RbTaF₆ [Fm3̄m, cubic], uniaxial [111] strain of +3% by evGW0@r2SCAN => calculated smallest direct gap 11.97 eV
Ir₂CuZn [P4mm, tetragonal] by HSE => mean density of states in a window of roughly ±0.2 eV centred on E_F 0.458 states/eV per atom, average v_F 5.022 10⁵ m/s, G_H 100.5 GPa, Young's modulus (Voigt–Reuss–Hill average) 257.6 GPa, C11 416.9 GPa, C12 101.5 GPa
WZr₃C₄ [Amm2, orthorhombic] by r²SCAN => E_form -0.26 eV atom⁻¹
Ba₂AgO₂I [R3̄m, rhombohedral] by optPBE-vdW => calculated bandgap 2.71 eV
Si₃CSn₂ [Imm2, orthorhombic], -0.75% isotropic strain within the (100) plane by HSE03 => calculated bandgap 0.00 eV
Rb₃TaSe₂Po₂ [Fmm2, orthorhombic] by GGA-PBEsol => hole effective mass m_h* harmonically averaged over directions 0.768 m₀
TaHf3C4 [Pm-3m] by r2SCAN+SOC => E_form -1.06 eV atom⁻¹
Ca₂IrSi [Amm2, orthorhombic] by LAK => volume 24.5 Å3/atom